DFT results

When RuCoAl2 (space group P4/mmm) is calculated with DFT (PBEsol), the average volume per atom is 12.4 Å³/atom.